BaTi2TeO8 (C2/m)
functional: r2SCAN
m<sub>e</sub>*: 3.70 m_e

orthorhombic CuCdPtO<sub>4</sub> (No. 74)
functional: r2SCAN
NN Cu–O separation: 1.98 Å
NN Pt–O separation: 2.02 Å
NN Cd–O separation: 2.18 Å

monoclinic TbDyI<sub>6</sub> (No. 5)
functional: r²SCAN+rVV10
m<sub>e</sub>*: 0.79 m_e

kappa-phase Zr<sub>9</sub>Mo<sub>4</sub>Co
functional: r2SCAN
avg. Bader charge (Zr): 0.82 e
avg. Bader charge (Mo): -1.28 e
avg. Bader charge (Co): -2.26 e

orthorhombic GaO (gallium(II) oxide) (No. 44)
functional: r²SCAN+SOC
spin splitting of the valence band: 1 meV
spin-orbit-induced spin splitting in the conduction band: 0.00 meV

CuPdP2O7 (C2/c)
functional: r²SCAN+U
magnetic moment at the Cu site: 0.75 μB

monoclinic Ba<sub>5</sub>P<sub>5</sub>I<sub>3</sub> (No. 12)
functional: r²SCAN+rVV10
colour parameter L*: 53
CIELAB a* (+ red, − green): 2
CIELAB yellow-blue coordinate b*: -6
CIELAB chroma C*: 6

rhombohedral BaPd<sub>4</sub>CuSb<sub>2</sub> (No. 166)
functional: r2SCAN
G-modulus: 26.1 GPa
elastic modulus (E): 70.8 GPa
ν: 0.36
crystallographic density D<sub>x</sub>: 8.72 g cm⁻³
K: 78.1 GPa
universal anisotropy index A^U: 0.62

tetragonal Y<sub>5</sub>Pd<sub>2</sub>Te (No. 140)
functional: r2SCAN
bare conduction-electron plasma energy E<sub>p</sub>: 2.08 eV
lowest principal unscreened plasma frequency: 2.01 eV
lowest plasmon frequency: 13.11 eV
plasmonic FOM (−Re ε/Im ε) at 633 nm: 0.34
solar absorptivity of the opaque material: 45 %
daylight transmittance of a 10 nm film: 37 %

TlSbF6 (R-3m)
functional: r²SCAN+SOC
spin splitting of the valence band: 0.00 meV
linear-in-k valence-band spin-splitting parameter: 0.00 eV Å
spin-orbit-induced spin splitting in the conduction band: 0.00 meV
conduction-band spin-splitting constant α: 0.00 eV Å

monoclinic Fe<sub>4</sub>As<sub>3</sub> (No. 12)
functional: r2SCAN
Fe 3d PDOS per atom integrated over occupied states: 6.7
E<sub>F</sub>-referenced center of mass of the occupied Fe 3d partial DOS: -2.98 eV
As 4s PDOS per atom integrated over occupied states: 1.7
E<sub>F</sub>-referenced center of mass of the occupied As 4s partial DOS: -11.93 eV
As 4p PDOS per atom integrated over occupied states: 3.8
E<sub>F</sub>-referenced center of mass of the occupied As 4p partial DOS: -4.30 eV

hexagonal Ag<sub>3</sub>Zn<sub>3</sub>Al (No. 176)
functional: r2SCAN
magnitude of the Al quadrupole coupling constant: 2.48 MHz
highest NQR transition frequency for Al: 0.745 MHz

La2Pd3PtAl4 (P-4m2)
functional: r2SCAN
reflectance (λ = 450 nm): 48 %
reflectance (λ = 550 nm): 60 %
reflectance (λ = 633 nm): 62 %
reflectance (λ = 650 nm): 62 %

rhombohedral AgAsF<sub>6</sub> (silver(I) hexafluoroarsenate) (No. 148)
functional: r2SCAN
bulk-to-shear modulus ratio: 2.55
P-wave velocity V<sub>P</sub>: 2.39 km s⁻¹
transverse elastic wave velocity v<sub>t</sub>: 1.21 km s⁻¹
v<sub>m</sub>: 1.36 km s⁻¹
T<sub>Debye</sub>: 168 K
minimum lattice thermal conductivity κ<sub>min</sub>: 0.46 W/m-K

UH8C14O6 (C2/m, #12)
functional: r²SCAN+rVV10
calculated direct band gap with SOC: 1.54 eV

triclinic Sr<sub>11</sub>LaFe<sub>6</sub>Mo<sub>6</sub>O<sub>36</sub> (No. 1)
functional: r²SCAN+U
bulk-to-shear modulus ratio: 2.73
P-wave velocity V<sub>P</sub>: 6.54 km s⁻¹
transverse elastic wave velocity v<sub>t</sub>: 3.24 km s⁻¹
v<sub>m</sub>: 3.64 km s⁻¹
T<sub>Debye</sub>: 468 K
minimum lattice thermal conductivity κ<sub>min</sub>: 1.4 W/m-K

MgAg3Ga2 (Cmmm)
functional: r2SCAN
reflectance (λ = 450 nm): 70 %
reflectance (λ = 550 nm): 72 %
reflectance (λ = 633 nm): 75 %
reflectance (λ = 650 nm): 76 %

triclinic SrBi<sub>6</sub>V<sub>4</sub>O<sub>20</sub> (No. 2)
functional: r2SCAN
effective mass m<sub>n</sub>* for electrons 14° away from [10−1]: 1.7 m_e
electron effective mass at 16° from the b axis: 5.5 m_e
electron mass in a direction 23° away from the perpendicular to the b–c plane: 6.8 m_e

trigonal Lu<sub>2</sub>O<sub>2</sub>Se (lutetium oxyselenide) (No. 164)
functional: r²SCAN+SOC
spin splitting of the valence band: 0.00 meV
linear-in-k valence-band spin-splitting parameter: 0.00 eV Å
spin-orbit-induced spin splitting in the conduction band: 0.00 meV
conduction-band spin-splitting constant α: 0.00 eV Å

Cd2GeSiAs4 (I-4)
functional: r2SCAN
r²SCAN energy gap without spin-orbit interaction: 0.66 eV

triclinic KGe<sub>2</sub>VCl<sub>8</sub> (No. 2)
functional: HSE06
magnitude of the largest V magnetic moment within atomic spheres: 1.73 μB

Y3AgAl3Sn2 (P-62m)
functional: r2SCAN
Fermi-level density of states: 0.38 per eV per atom

hexagonal In<sub>3</sub>Ga<sub>4</sub>Ge<sub>2</sub> (No. 189)
functional: r2SCAN
Ga 4p PDOS per atom integrated over occupied states: 1.8
E<sub>F</sub>-referenced center of mass of the occupied Ga 4p partial DOS: -4.20 eV
Ge 4s PDOS per atom integrated over occupied states: 1.5
E<sub>F</sub>-referenced center of mass of the occupied Ge 4s partial DOS: -7.97 eV
Ge 4p PDOS per atom integrated over occupied states: 2.7
E<sub>F</sub>-referenced center of mass of the occupied Ge 4p partial DOS: -3.43 eV

orthorhombic WTe<sub>2</sub>I (No. 59)
functional: r²SCAN+rVV10
avg. Bader charge (W): 0.67 e
avg. Bader charge (Te): -0.29 e
avg. Bader charge (I): -0.10 e